First-principles data

amorphous phase of As2Se3, reaction As-Se + HCl → As-Cl + H-Se of one molecule with one As-Se bond, reactant geometry with the molecule by one typical bond, r(As–Se) = 2.41 Å, θ(As–Se–As) = 93°, CN(attacked As) = 3 Se, CN(leaving Se) = 2 As by r2SCAN+rVV10 (remark: a learned potential made the glass) => Bader effective charge of the As being attacked 0.52 e, Bader charge on the leaving Se atom -0.33 e, net Bader charge on the reacting molecule's Cl -0.45 e, AIM charge on the hydrogen atom being transferred 0.32 e